Calculated properties

GGA-PBEsol run on 5-atom Al cluster on hydroxylated monoclinic HfO2(-111), with 2.3 terminal OH and 2.3 bridging OH per nm², lowest-energy isomer identified, without surface reaction (remark: the same calculation in r2SCAN+rVV10 missed its lab check; rests on an intact structure that is metastable against reacting with the surface) finished: energy cost of dividing into two surface-bound clusters with 3 and 2 atoms = 1.38 eV
r2SCAN+rVV10 run on α-cristobalite SiO2(101) with a single-silanol surface concentration of 4.9 × 10¹⁴ cm⁻², reaction Al-O-H* + InMe3 → Al-O-InMe2* + CH4 (next cycle's ligand exchange; following O-H* + AlMe3 → O-AlMe2* + CH4 and then O-AlMe2* + H2O → O-AlMe(OH)* + CH4 and then O-AlMe(OH)* + H2O → O-Al(OH)2* + CH4; the grafted Al is bonded to one O and one OH of the surface), periodic cell with a 1.63 nm² cross section (remark: this method missed its lab check on barriers; the reference surface relaxed to a lower form; the starting fragment isn't quite the equation's) finished: activation energy Ea measured from the adsorbed state = 0.39 eV, TS energy relative to isolated reactants = -0.76 eV, reverse energy barrier from the product state before desorption = 1.52 eV
HISS run on near-interfacial V_O defect with one N atom added, a-La2O3 on a-SiO2, 1.8 Å deep in a-La2O3, measured from interface 1 (remark: one site in one model; not checked against measurements) finished: energy required to remove the N atom to a free neutral atom at fixed defect charge 0 = 5.79 eV, N binding energy with EF at the conduction band edge of a-La2O3 (free-atom reference, positive = bound) = 8.48 eV
HSE06 on r2SCAN geometries run on amorphous In-Zn oxide (In:Zn = 1:3), O atom (bonded to 1 In and 3 Zn; 2.56 Å from the defect) at an O vacancy holding one H (charge -1; as H on metal; the missing O was bonded to 1 In and 3 Zn; nearest metals In at 1.7 Å, Zn at 1.9 Å, Zn at 2.0 Å, Zn at 2.2 Å and Zn at 3.1 Å) (remark: such values missed their lab check; a learned potential made the glass; it may ionize in a larger cell; metals trap two of the electrons, and in HSE06 such forms are almost never as stable as charge +1) finished: nuclear quadrupole coupling constant C_Q of ¹⁷O = -1.38 MHz